Simulation summary

With r²SCAN+rVV10, we obtain for the (0001) facet of W7MoSe16 [P-6m2] (outermost layer 4 Se, subsurface W3Mo, from the bulk band edges) an electron affinity of 3.97 eV.